First-principles data

At the GGA-PBE level, TiWO5 (Pmn21) (+2% uniaxial strain along [010]) shows a longest distance from O to its first shell of neighbours of 2.007 Å and a mean transverse strain of -0.329 %.
According to GGA-PBE, MnGeO4 (Cmmm) has a longest distance from O to its first shell of neighbours of 1.953 Å.
At the GGA-PBEsol level, Ba3 Hf2 O9 Zr1 (P4/mmm, #123) (+1% biaxial strain in the (001) plane) (remark: doubtful) shows a longest distance from O to its first shell of neighbours of 2.100 Å.
At the r²SCAN level, Cu5 In3 O4 (C2, #5) (+2% biaxial strain in the (001) plane) shows a longest distance from O to its first shell of neighbours of 1.879 Å and a strain normal to the (001) plane of -3.075 %.
At the r²SCAN level, Ba2CdGeO5 (Pmm2) (at 12 GPa) shows a longest distance from O to its first shell of neighbours of 2.096 Å and a change in volume of -10.93 %.
According to GGA-PBE, Al2TaNbO8 (Cm) (-2.4% biaxial strain in the (010) plane) has a longest distance from O to its first shell of neighbours of 2.142 Å and a strain normal to the (010) plane of 1.591 %.
According to GGA-PBE, InAlO3 (Cm) (-1% biaxial strain in the (010) plane) has a longest distance from O to its first shell of neighbours of 2.156 Å and a strain normal to the (010) plane of 0.517 %.
At the GGA-PBE level, monoclinic ZrMo2O8 (C2/c, #15) (-1.5% biaxial strain in the (010) plane) shows a longest distance from O to its first shell of neighbours of 2.414 Å and a strain normal to the (010) plane of 2.329 %.
At the GGA-PBEsol level, NiWO4 (P2/c) (-1% biaxial strain in the (100) plane) shows a longest distance from O to its first shell of neighbours of 2.092 Å and a strain normal to the (100) plane of 1.132 %.
According to GGA-PBE, ScAlO3 (Cm) (+1% biaxial strain in the (100) plane) has a longest distance from O to its first shell of neighbours of 2.187 Å and a strain normal to the (100) plane of -1.085 %.
According to GGA-PBEsol, Mo1 O9 W2 (Cmmm, #65) (-3% biaxial strain in the (010) plane) has a longest distance from O to its first shell of neighbours of 1.909 Å and a strain normal to the (010) plane of 0.995 %.
According to GGA-PBE, Ba1 O3 Ti1 (Amm2, #38) has a longest distance from O to its first shell of neighbours of 2.005 Å.
At the GGA-PBEsol level, Hf1 O12 Pb4 Sn2 Zr1 (Amm2, #38) (-0.5% biaxial strain in the (100) plane) shows a longest distance from O to its first shell of neighbours of 2.188 Å and a strain normal to the (100) plane of 0.315 %.
At the GGA-PBEsol level, TiRuO4 (Pmn21) (-2.25% uniaxial strain along [001]) shows a longest distance from O to its first shell of neighbours of 1.978 Å and a mean transverse strain of 0.920 %.
According to GGA-PBEsol, monoclinic ZrO2 (P21/c) (at 8 GPa) has a longest distance from O to its first shell of neighbours of 2.190 Å and a change in volume of -5.271 %.
According to GGA-PBE, Ge1 O8 Si2 Sn1 (Pm, #6) (+1% biaxial strain in the (010) plane) has a longest distance from O to its first shell of neighbours of 2.139 Å and a strain normal to the (010) plane of -0.599 %.